Calculated properties

Zn2HgCdMg2Te6 (P2, no. 3) by r2SCANh => calculated electronic band gap 1.3 eV
SrCO3 (strontium carbonate) (R3m, no. 160) by DD-r2SCANH => calculated electronic band gap 8.2 eV
RbPbTlBr6 (P312), +0.75% biaxial strain in the (11-20) plane by evGW0@r2SCAN => calculated electronic band gap 3.6 eV
LaNaGeO4 (P4/nmm, no. 129) by vdW-DF-cx => calculated electronic band gap 1.6 eV
LaY3O8 (Cm) by hybrid DFT (HSE06) => calculated electronic band gap 4.5 eV
Ni4ReSc (F-43m, no. 216) by PBEsol+DMFT => calculated electronic band gap 0.0 eV
PbAg2Br4 (C2/m, no. 12), (010)-plane biaxial strain: +1.5%, cell clamped out of plane by DFT (LDA) => calculated electronic band gap 2.2 eV
rhombohedral elemental antimony, +0.5% (11-20) biaxial strain by HSE12 => calculated electronic band gap 0.0 eV [measured: unstrained Sb (amorphous): band gap = 0.1 eV]
Ga2CuAuSe4 (I-42m, no. 121) by WC => calculated electronic band gap 0.0 eV
HgCu2SiSe4 (I-42m, no. 121) by hybrid DFT (HSE06) => calculated electronic band gap 0.9 eV
SrMgAgSi2 (I-4m2) by SG4 => calculated electronic band gap 0.0 eV
Y4Ca2SO7 (R3m, no. 160) by hybrid DFT (HSE06) => calculated electronic band gap 4.8 eV